Calculated properties

Compound & System & Theory & Remark & Energy change on moving the solute from a substitutional site in bulk Ag to its most stable site on either fracture surface [eV] \\
\hline
nickel at the Σ5 (310)[001] symmetric tilt grain boundary in fcc silver & area per solute atom of 1.07 nm² & r2SCAN & not checked against measurements & -0.05 \\